DFT results

formula	space group	method	remark	result
SnBrF	P4/nmm, no. 129	GW (G0W0 from r²SCAN)	-	calculated E_gap 3.4 eV
copper protactinium oxide CuPaO3	C2/m, no. 12	r2SCAN	-	magnetic moment per atom 0.0 μB/atom
EuSeO3	P21/m	r2SCAN	the magnetic order is undecided	magnetic moment per atom 1.4 μB/atom
strontium nickel cobalt oxide Sr4NiCo2O9	C2/m, no. 12	r2SCAN	-	V/N 13 Å³/atom